Crystal, Case, Theory, Remark, ¹¹⁵In nuclear quadrupole coupling constant (C_Q) [MHz], EFG asymmetry parameter η
amorphous InGaZnO4, "In atom (bonded to 5 O; 3.73 Å from the defect) at an O vacancy holding two H (charge 0; as two H on metals; the missing O was bonded to 1 In, 1 Ga and 1 Zn; nearest metals Ga at 1.9 Å, Zn at 2.3 Å, In at 2.5 Å, Ga at 2.8 Å and Ga at 3.1 Å)", r²SCAN, "such values missed their lab check, which had only other elements; a learned potential made the glass; includes a lasting rearrangement of the glass", 236, 0.54